r²SCAN+rVV10 gives MgTiIrZn [F-43m] a volume of 15.0 Å³/atom. PBE0 gives AlB2N3 [P3m1] a calculated smallest direct gap of 6.464 eV. SOGGA predicts that CdZn3Sr2Ge2Si2 [C2] has a calculated band gap of 0.00 eV. LDA gives SnSe3 [P4/mmm] (remark: doubtful) a density of states within about 0.2 eV of the Fermi level of 0.518 states/eV per atom and a mean Fermi velocity of 9.360 10⁵ m/s. PET-OMat-S (machine-learned potential) gives δ1-MoN (under +1.2% shear between [11-20] and [0001]) an energy relative to the unstrained cell of 0.537 meV/atom and a shear stress of 1.268 GPa. HLE16 gives ZrLiNaSe3 [C2/m] a mean electron effective mass of 0.99 m_e. PBEsol gives TiLi3KS4 [P-43m] a hole mass (harmonic mean over directions) of 2.064 m_e, an elastic constant C11 of 44.03 GPa, an elastic constant C12 of 14.89 GPa and an elastic constant C44 of 0.23 GPa. HSEsol gives ordered Mg0.5Cd0.5O [Pmmn] (cell parameters taken from MgZnO2) a calculated band gap of 3.12 eV. PET-OMAD-S (machine-learned potential) gives SrGeNb2O8 [C2/m] (remark: without LO-TO splitting) a highest zone-center phonon frequency of 897 cm-1. PET-OMat-S (machine-learned potential) gives Pt5Nb [P2/m] a volume of 15.9 Å³/atom. PBEsol gives MnB2 [Cmmm] (remark: not the ground state) a net magnetic moment of 0.58 μB/atom. Measurements on MnB2 (AlB2 type, P6/mmm) find a saturation moment per atom of 0.0833 μB (bulk magnetic measurements). PBEsol predicts that Al2Mo3Ru3 [R32] has a lowest optical phonon at the zone centre (negative if imaginary) of 98.10 cm⁻¹, a resistivity from phonons at 300 K (in the basal plane) of 57.43 μΩ cm, a resistivity from phonons at 300 K (along c) of 48.62 μΩ cm, an electron-phonon coupling constant λ of 0.873 and an electrons' mean free path at 300 K of 2.248 nm. PBEsol gives MgHN [Ama2] a formation energy of -0.70 eV/atom. HISS+SOC gives Pb4SSe2Te [P2/m] (+1.6% biaxial strain in the (001) plane) (remark: doubtful: the gap is so narrow that the bands may be crossed or inverted) a calculated smallest direct gap of 0.121 eV. OFR2 predicts that In2B2P3As [P-4m2] has a volume of 18.3 Å³/atom. HSE06 gives Al2ScGaN4 [Cm] a formation energy of -1.15 eV/atom.